Mo(110)-(2×1)-O with O in threefold hollows at half-monolayer coverage, gain peak (mostly the antisymmetric C-H stretch of CH3 bonded to Si) in the infrared difference spectrum (after less before, reacting groups only, field normal to the surface, 20 cm-1 line width) of the step SiMe3(NMe2) → SiMe3* + NMe2*, simulation cell of 1.1 nm²
functional: r2SCAN+rVV10
remark: not checked against measurements; the product may have lower forms
height-matched single-line IR intensity gained per simulation cell: 13 km/mol